Simulation summary

Compound  System  Theory  Remark  Result
gas-phase ligand exchange Co(Me-amd)2 + BH3 → CoH(Me-amd) + BH2N(C(CH3)(NCH3))(CH3)  Me-amd: N,N'-dimethylacetamidinate  ωB97M-V//ωB97X-D3(BJ)  not checked against measurements; a far lower saddle may exist  relative enthalpy of the transition state at 298 K, quartet path, step 2/2, versus separated reactants -80.8 kJ/mol
the gas-phase oxidative addition Rh(CH2CHCH2)(CO)2 + GeH4 → RhH(CH2CHCH2)(GeH3)(CO)2  -  CCSD(T)//ωB97X-D3(BJ)  the same calculation in ωB97M-V missed its lab check on activation energies; part of the path wasn't followed, so the barrier may be higher; its basis overbinds saddles with such heavy atoms, so the barrier is probably too low  enthalpy of the singlet transition state relative to the separated reactants at 298 K 0.1 kJ/mol
In(CH3)3 + Si2Cl6 → In(SiCl3)(CH3)2 + SiCl3CH3 (silylation, gas phase)  -  PBE0-D3(BJ)//ωB97X-D3(BJ)  not checked against measurements; a lower saddle may exist  enthalpy of the singlet transition state for step 2 of 2 relative to the separated reactants at 298 K 34.6 kJ/mol
GaH(CH3)2 + AlH3 → GaH2(CH3) + AlH2(CH3) (gas-phase ligand exchange)  -  ωB97M-V//ωB97X-D3(BJ)  not checked against measurements  enthalpy of the singlet transition state for step 2 of 2 relative to the separated reactants at 298 K -55.5 kJ/mol